Simulation summary

- the gas-phase dissociation Sn(O)Me2⁻ → Sn(O)Me + CH3⁻: ωB97M-V//ωB97X-D3(BJ) (remark: not checked against measurements) reaction energy for dissociation at 0 K 3.49 eV
- gas-phase dissociation TaCl4(NHtBu)⁻ → TaCl3(NHtBu) + Cl⁻: ωB97M-V//ωB97X-D3(BJ) (remark: not checked against measurements) reaction energy for dissociation at 0 K 2.36 eV
- gas-phase dissociation Zr(OMe)2⁺ → Zr(OMe)⁺ + OCH3: ωB97M-V//ωB97X-D3(BJ) (remark: not checked against measurements) reaction energy for dissociation at 0 K 5.09 eV
- gas-phase dissociation LaCp⁻ → La⁻ + Cp: ωB97M-V//ωB97X-D3(BJ) (remark: not checked against measurements; an atom's spin-orbit lowering may be too small) reaction energy for dissociation at 0 K 4.43 eV
- unimolecular decomposition of the free SiCl3Br cation to Br + SiCl3⁺: ωB97M-V//ωB97X-D3(BJ) (remark: not checked against measurements) reaction energy for dissociation at 0 K 0.88 eV
- dissociation of RuCl(CO)3⁺ into RuCl(CO)2 and CO⁺ in the gas phase: ωB97M-V//ωB97X-D3(BJ) (remark: not checked against measurements) reaction energy for dissociation at 0 K 7.32 eV
- the gas-phase dissociation Rh(PF3)2⁺ → Rh(PF3)⁺ + PF3: ωB97M-V//ωB97X-D3(BJ) (remark: not checked against measurements) reaction energy for dissociation at 0 K 1.54 eV
- unimolecular decomposition of the free GeBrI2 cation to I + GeBrI⁺: ωB97M-V//ωB97X-D3(BJ) (remark: not checked against measurements) reaction energy for dissociation at 0 K 2.34 eV
- gas-phase dissociation GeH3(OiPr)⁻ → GeH2(OiPr)⁻ + H: ωB97M-V//ωB97X-D3(BJ) (remark: not checked against measurements; the ion is at best metastable) reaction energy for dissociation at 0 K 0.96 eV
- the gas-phase dissociation SiHFI⁻ → SiFI + H⁻: ωB97M-V//ωB97X-D3(BJ) (remark: not checked against measurements) reaction energy for dissociation at 0 K 3.51 eV
- gas-phase dissociation ZrCpBr3⁺ → ZrBr3 + Cp⁺: ωB97M-V//ωB97X-D3(BJ) (remark: not checked against measurements) reaction energy for dissociation at 0 K 3.34 eV
- the gas-phase dissociation WF4(OH)⁺ → WF3(OH)⁺ + F: ωB97M-V//ωB97X-D3(BJ) (remark: not checked against measurements) reaction energy for dissociation at 0 K 4.53 eV
- gas-phase dissociation Co(allyl)(CO)⁺ → Co(CO) + allyl⁺: ωB97M-V//ωB97X-D3(BJ) (remark: not checked against measurements; spin-contaminated) reaction energy for dissociation at 0 K 3.88 eV
- fragmentation pathway [CFCl2]⁺ → CFCl + [Cl]⁺ (gas phase): ωB97M-V//ωB97X-D3(BJ) (remark: not checked against measurements) reaction energy for dissociation at 0 K 7.37 eV
- reaction Ti(SH)4⁺(g) → Ti(SH)3⁺(g) + SH(g): ωB97M-V//ωB97X-D3(BJ) (remark: not checked against measurements) reaction energy for dissociation at 0 K 1.72 eV
- gas-phase dissociation BMe2(OiPr)⁺ → BMe(OiPr)⁺ + CH3: ωB97M-V//ωB97X-D3(BJ) (remark: not checked against measurements) reaction energy for dissociation at 0 K 0.36 eV